Simulation summary

Holes in BaPtS2 in Cmcm was studied in HSE06 + SOC, where its Seebeck coefficient at 900 K (doping 1e+18 per cm³) equals 292 μV/K, its Seebeck coefficient at 900 K (doping 1e+19 per cm³) equals 514 μV/K, its Seebeck coefficient at 900 K (doping 1e+20 per cm³) equals 326 μV/K and its Seebeck coefficient at 900 K (doping 1e+21 per cm³) equals 124 μV/K.
Within DFT (r2SCAN), BaAg2 in P6/mmm is found to have a highest phonon frequency of 134 cm-1, a mean phonon frequency of 79 cm-1, a Debye temperature of the mean phonon frequency of 151 K, a widest phonon gap of 0 cm-1, a zero point energy of 14.6 meV/atom and an isochoric specific heat at 298 K of 0.209 J/(g K).
Holes in NaNdSe2 in R-3m was studied in r2SCAN + SOC, where its Seebeck coefficient at 300 K (doping 1e+18 per cm³) equals 571 μV/K, its Seebeck coefficient at 300 K (doping 1e+19 per cm³) equals 374 μV/K, its Seebeck coefficient at 300 K (doping 1e+20 per cm³) equals 187 μV/K and its Seebeck coefficient at 300 K (doping 1e+21 per cm³) equals 52 μV/K.
Hole carriers in ordered Ba0.5Sr0.5CrO4 in R-3 was studied in HSE06 + SOC, where its Seebeck coefficient at 600 K (doping 1e+18 per cm³) equals 849 μV/K, its Seebeck coefficient at 600 K (doping 1e+19 per cm³) equals 650 μV/K, its Seebeck coefficient at 600 K (doping 1e+20 per cm³) equals 452 μV/K and its Seebeck coefficient at 600 K (doping 1e+21 per cm³) equals 255 μV/K.